Calculations on tetragonal CaLi2Si (space group P4/mmm) with PW91 (remark: doubtful) yield a density of electronic states g(E) within roughly 0.2 eV on either side of the Fermi level of 0.691 states/eV per atom.
With GGA-PBE, we obtain for a film, in (110) orientation, of Mo (about 9 Å thick, with Nb for the outermost Mo) a density of electronic states g(E) within roughly 0.2 eV on either side of the Fermi level of 0.740 states/eV per atom.
Calculations on a film, in (10-10) orientation, of FeSi (about 7 Å thick, with Ge for the outermost Si) with GGA-PBE yield a density of electronic states g(E) within roughly 0.2 eV on either side of the Fermi level of 0.866 states/eV per atom, a spin polarisation near the Fermi level of -31.51 % and a largest local magnetic moment (spin contribution) of 1.577 μ_B.
Calculations on the (001) surface of tetragonal Nb2TaC3 (space group I4/mmm) (6.7 Å film) with r²SCAN yield a density of electronic states g(E) within roughly 0.2 eV on either side of the Fermi level of 0.338 states/eV per atom.
Calculations on hcp Co with GGA-PBE yield a density of electronic states g(E) within roughly 0.2 eV on either side of the Fermi level of 0.884 states/eV per atom, a spin polarisation near the Fermi level of -66.06 % and a largest local magnetic moment (spin contribution) of 1.723 μ_B. In the lab, it shows an ordered moment of 1.72 μB (for Co, 0 K, neutron diffraction).
Calculations on the (001) surface of orthorhombic NbPS (space group Immm) (17.8 Å film) with GGA-PBE yield a density of electronic states g(E) within roughly 0.2 eV on either side of the Fermi level of 0.425 states/eV per atom.
With PBE+D3, we obtain for the (110) surface of B2 AuMg (20.8 Å film) a density of electronic states g(E) within roughly 0.2 eV on either side of the Fermi level of 0.299 states/eV per atom.
Calculations on the (010) surface of WTiIr2O8 (space group Immm) (9.7 Å film) with GGA-PBEsol yield a density of electronic states g(E) within roughly 0.2 eV on either side of the Fermi level of 0.669 states/eV per atom.
With GGA-PBEsol, we obtain for the (100) surface of epsilon-Ti2N (space group P4_2/mnm) (4.9 Å film) a density of electronic states g(E) within roughly 0.2 eV on either side of the Fermi level of 1.498 states/eV per atom.
With GGA-PBE, we obtain for the (001) surface of cubic WGe (space group P2_13) (5.0 Å film) a density of electronic states g(E) within roughly 0.2 eV on either side of the Fermi level of 0.553 states/eV per atom.
With GGA-PBEsol, we obtain for the (10-10) surface of hcp La (9.5 Å film) a density of electronic states g(E) within roughly 0.2 eV on either side of the Fermi level of 1.852 states/eV per atom.
Calculations on a film, in (001) orientation, of AlPt2Mg (about 10 Å thick (on the ordered crystal's own axes), with Zn for the outermost Mg) with GGA-PBEsol (remark: doubtful) yield a density of electronic states g(E) within roughly 0.2 eV on either side of the Fermi level of 0.426 states/eV per atom.
With rev-vdW-DF2, we obtain for an ultrathin sheet of monoclinic SnHfSe4 (space group P2/m) (2 layers) a density of electronic states g(E) within roughly 0.2 eV on either side of the Fermi level of 0.257 states/eV per atom.
With GGA-PBEsol, we obtain for L10 NiCu (space group P4/mmm) (remark: doubtful) a density of electronic states g(E) within roughly 0.2 eV on either side of the Fermi level of 1.096 states/eV per atom.
Calculations on monoclinic Al6AuPtLa2 (space group Cm) with GGA-PBEsol (remark: doubtful) yield a density of electronic states g(E) within roughly 0.2 eV on either side of the Fermi level of 0.366 states/eV per atom.
Calculations on the (010) surface of WNbO4 (space group Cmmm) (14.1 Å film) with GGA-PBEsol yield a density of electronic states g(E) within roughly 0.2 eV on either side of the Fermi level of 0.460 states/eV per atom.